Simulation summary

initially clean asymmetric-dimer Si(100)-p(2×2) with HF added to a coverage of 6.8 × 10¹⁴ cm⁻², recoil ejection of SiF3 from the surface, single trajectory, recoil energy 4.895 eV, whole SiF$_{3}$ group kicked along the outward surface normal, 1 Si–Si bond to the surface, group's Si atom 1.17 Å below the topmost atom, 1.18 nm² cell, 0 K
functional: r²SCAN molecular dynamics
largest displacement in the slab (as the SiF3 comes clear): 0.45 Å